Calculated properties

With PET-OMAD-S (machine-learned potential), we obtain for PdMoNb (space group P4/nmm, #129) an elastic constant C44 of 63.60 GPa, a Poisson's ratio (Hill average) of 0.360, a longitudinal speed of sound in a polycrystal of 5.408 km/s, a transverse speed of sound in a polycrystal of 2.531 km/s and an elastic Debye temperature of 337.9 K.